According to PBEsol, ordered Ti0.5Zr0.5Si2 in No. 6 has a density of states within about 0.4 eV of the Fermi energy of 0.274 states/eV per atom.
At the r²SCAN level, ordered AgMg0.5Zn1.5 in No. 63 shows a density of states within about 0.4 eV of the Fermi energy of 0.221 states/eV per atom and a highest Γ-point phonon frequency of the simulation cell of 370.5 cm⁻¹.
At the PBE+D3(BJ) level, Cl substituting for I in InVP2I2 in P-6m2 (1 in 8) shows a density of states within about 0.4 eV of the Fermi energy of 0.505 states/eV per atom.
At the PBEsol level, B2 NiAl in Pm-3m shows a density of states within about 0.4 eV of the Fermi energy of 0.428 states/eV per atom.
According to PBE, Fe2P in P-62m (remark: doubtful) has a density of states within about 0.4 eV of the Fermi energy of 0.952 states/eV per atom and a spin polarisation near the Fermi level of -40.49 %.
At the GFN1-xTB (tight binding) level, a P substitutional on S (PS) in NbSSe in No. 160 (8.33% P) shows a density of states within about 0.4 eV of the Fermi energy of 0.920 states/eV per atom.
According to PBE+D3(BJ), ordered SnS1.5Te0.5 in No. 156 has a density of states within about 0.4 eV of the Fermi energy of 0.266 states/eV per atom.
At the PBE level, a Zn substitutional on Co (ZnCo) in L11 CoPt in No. 166 (25% Zn) shows a density of states within about 0.4 eV of the Fermi energy of 1.113 states/eV per atom, a spin polarisation near the Fermi level of -58.07 %, a total spin moment ms of the cell of 5.811 Bohr magnetons and a largest atomic spin magnetic moment of 1.776 Bohr magnetons.